- RhGaSb (rhodium gallium antimonide) (space group F-43m): r2SCAN density of states within about 0.2 eV of the Fermi energy 0.381 states/eV per atom, mean carrier speed at the Fermi energy 7.979 10⁵ m/s
- Tl2TiFCl4 (space group P4/mmm), neutral F-site vacancy, supercell size: 32 atoms: HSE06 calculated gap between the highest occupied and lowest unoccupied levels 2.188 eV, net spin magnetisation per cell 5 μB, largest single-site spin moment (m_max) 1.151 μB
- In3GaSe3S, Cd replacing Ga (next to 1 In, 1 S and 2 Se) in a sheet, substituted fraction x = 1/4: LDA net spin magnetisation per cell 0.988 μB, largest single-site spin moment (m_max) 0.244 μB
- MgPt5P (magnesium platinum phosphide) (space group P4/mmm): AM05 density of states within about 0.4 eV of the Fermi energy 0.420 states/eV per atom
- Co2Pd2Ni (space group R3m), (11-20) surface, 7.8 Å film: HSE12s (remark: doubtful: it includes the strain energy of another functional's geometry) surface energy 1.19 J/m²
- K2BaSnI6 (potassium barium tin iodide) (space group R3), Rb replacing K (site 1 of 2), substituted fraction x = 1/6: r2SCAN unit cell dimension a 8.742 Å, c 22.45 Å, average nearest-neighbor distance at the 6-coordinate dopant site 3.683 Å, volume change per atom 0.772 %
- Fe-Pt-Ni compound Fe3PtNi2 (space group Cmmm), (100) surface, film 7.2 angstroms in thickness: LDA net spin moment 1.67 Bohr magnetons per atom
- YCo4Ni8 (space group C2/m), neutral Ni vacancy (10-fold site), 26-atom cell, from the pure elements: r2SCAN (remark: doubtful: it includes the strain energy of another functional's geometry) E_form 1.14 eV
- YSc2Al6 (space group P6/mmm), (10-10) surface, 13.4 Å film: HSE06 density of states within about 0.2 eV of the Fermi energy 0.430 states/eV per atom
- Zr3PtN (zirconium platinum nitride) (space group Cmcm): optPBE-vdW (remark: doubtful: it includes the strain energy of another functional's geometry) formation enthalpy -1.30 eV atom⁻¹
- (010) CsNa2H2F surface (space group Immm), film 9.2 angstroms in thickness: HISS+SOC (remark: doubtful: it includes the strain energy of another functional's geometry) surface energy 0.21 J/m²
- LaPdAgAl2 (space group Cmme): r2SCAN density of states within about 0.4 eV of the Fermi energy 0.622 states/eV per atom
- K2SnBr4 (potassium tin bromide) (space group C2/m): PBEsol calculated lowest direct bandgap 2.391 eV
- CuHg2GaS4 (copper mercury gallium sulfide) (space group I-4): SevenNet-0 (machine-learned potential) isotropic shear modulus μ (Hill approximation) 18.22 GPa, E_VRH 49.51 GPa, elastic tensor component C11 74.11 GPa, elastic tensor component C12 51.47 GPa, elastic tensor component C13 50.96 GPa, elastic tensor component C33 69.69 GPa
- Ta4AlGe (tantalum aluminum germanide) (space group I422), (100) surface, film 9.4 angstroms in thickness: HSE06 calculated band gap Eg 0.00 eV
- WVO4 (tungsten vanadium oxide) (space group Pbcn): PBEsol (remark: not the ground state; doubtful) formation enthalpy -2.21 eV atom⁻¹
- Fe-Pd-Ag compound Fe2Pd8Ag (space group C2/m), (100) surface, film 6.6 angstroms in thickness: PBEsol (remark: doubtful: the result may have an error that comes from the set-up or the analysis) largest single-site spin moment (m_max) 3.396 μB
- Ga3AlP2As2 (space group Amm2): HSE06 calculated largest energy gap near the Fermi level 1.907 eV, calculated gap between the highest occupied and lowest unoccupied levels 1.907 eV
- Mg2HgZn2Se5 (magnesium mercury zinc selenide) (space group I-4m2), (100) surface, film 8.3 angstroms in thickness: HSE06 calculated lowest direct bandgap 2.232 eV
- Hf2CoGe2 (space group P4/mbm), (100) surface, 12.4 Å film: PBEsol surface energy 1.92 J/m²
- Na2TaNbO6 (sodium tantalum niobium oxide) (space group R3): PBEsol electron band mass 0.65 m0
- Ti2Ir6B (titanium iridium boride) (space group Fm-3m), Nb replacing Ti, substituted fraction x = 1/8: LDA (remark: doubtful: it includes the strain energy of another functional's geometry) energy of substitution 0.82 eV
- Ti-V-Fe-Co compound TiVFeCo (space group F-43m), (110) surface, film 4.1 angstroms in thickness: r2SCAN (remark: doubtful) work function φ 4.19 eV
- BaNiSn (space group P213): MGGAC density of states within about 0.4 eV of the Fermi energy 0.413 states/eV per atom